| compound | space group | functional | computed band gap [eV] |
|---|---|---|---|
| tetragonal Ta₄GaGe | I422 | rSCAN | 0.00 |
| Cs2LiScCl6 | Fm-3m | SCAN | 4.31 |